| formula | space group | method | ρ(300 K) [uOhm cm] |
|---|---|---|---|
| LaMgSn | I4/mmm | PBEsol | 63.0 |
| Al2GaZr | P4/mmm | PBEsol | 11.8 |